Computed values

* Mg3HfRh4 (P4/mmm), (101) surface, ending in half a plane of Rh over MgHf: r2SCAN meta-GGA work function Φ 3.96 eV
* Cu6NbVTe8 (P-42m): r2SCAN+rVV10 with HSE06 band edges (remark: only lower bounds) p-type doping limit above the VBM -0.18 eV, n-type pinning energy below the conduction band minimum 0.00 eV
* ClO3PbV (101) surface (Pnma, #62), Cl termination above Pb, Cl, O and Pb, from the bulk band edges: r2SCAN+rVV10 ionisation energy 7.64 eV
* LN-type O3TiZn (11-20) surface, 2 O termination above O: r2SCAN meta-GGA computed surface band gap 2.83 eV
* Ag2Br6Ru (R-3, #148): r2SCAN+rVV10 monolayer thickness excluding van der Waals radii 2.90 Å, relaxation strain of the exfoliated layer 0.0 %, center-to-center distance between adjacent layers in the bulk 5.78 Å, minimum interatomic separation between neighbouring layers 3.68 Å
* O10SrV4 (001) surface (P-1, #2), O termination above 2 O, 2 O, O and 4 V, from the bulk band edges: r2SCAN+U ionisation energy 5.90 eV
* O2Zr, silver interstitial migration, monoclinic, +2 charge state, unpaired electrons: 1: HSE06 hybrid DFT (remark: this method missed its lab check) 3D migration barrier 2.56 eV
* F4La2S2Sr (I4/mmm, #139), magnesium-on-lanthanum substitution, growth conditions most conducive to defect formation: r2SCAN with HSE06 band edges (remark: further charges may be stable) E_form (EF at midgap) 1.55 eV
* CuInS4Ti (011) surface (Imma, #74), a half-occupied layer of In termination above Cu: r2SCAN meta-GGA surface relaxation Δz of the outer In atoms (relative to the slab center, outward positive) 0.36 Å
* TiO2 (P42/mnm), Cu migration by the interstitial mechanism, rutile, charge +1: r2SCAN meta-GGA E_mig along [0 0 1] 0.07 eV, upper limit of the migration energy for three-dimensional diffusion 1.12 eV
* Heusler GeMnPd2 (100) surface, a half-occupied layer of Pd termination above MnGe: r2SCAN meta-GGA work function Φ 4.43 eV
* A-type La2O3, vacant lanthanum site complexed with a strontium-on-lanthanum substitution: r2SCAN meta-GGA metastable (-3/-4) thermodynamic transition level above the valence band edge 0.64 eV
* MgBeS2 (I-42d), S vacancy: DD-RSH-CAM (remark: further charges may be stable) (+2/+1) thermodynamic transition level above the valence band edge 2.75 eV, (+2/+1) thermodynamic transition level below the conduction band edge 2.25 eV, (+1/0) thermodynamic transition level above the valence band edge 3.00 eV, (+1/0) thermodynamic transition level below the conduction band edge 2.00 eV, (0/-2) thermodynamic transition level above the valence band edge 4.98 eV, (0/-2) thermodynamic transition level below the conduction band edge 0.02 eV
* rutile GeO2 (P42/mnm), vacancy of Ge next to a vacancy of O: HSE06 hybrid DFT (remark: v_Ge–v_O(+2) can rearrange into a lower defect; the host may rearrange around v_Ge–v_O(+2); a lower state of v_Ge–v_O(+2) may be missing; v_Ge–v_O can rearrange into a lower defect; v_Ge(0) can rearrange into a lower defect; the host may rearrange around v_Ge(0); v_Ge can rearrange into a lower defect) E_bind for (Va_{Ge}-Va_{O})^{••} formed from Va_{Ge}^{×} + Va_{O}^{••} (> 0 is attractive) 2.15 eV
* CdInSbTe (R3m, #160), magnesium-on-indium substitution, growth conditions most conducive to defect formation: r2SCAN+rVV10 with HSE06 band edges ΔEf(q = 0) with the Fermi energy at the VBM 1.06 eV, ΔEf(q = -1) with the Fermi energy at the VBM 1.09 eV
* HfO2 (Pca21), Zr on Hf's site next to a vacancy of Hf: HSE06 hybrid DFT (remark: Zr_Hf–v_Hf(0) has rearranged away from the named sites; the host may rearrange around Zr_Hf–v_Hf(0); Zr_Hf–v_Hf can rearrange into a lower defect) M_tot (q = 0) 0 μB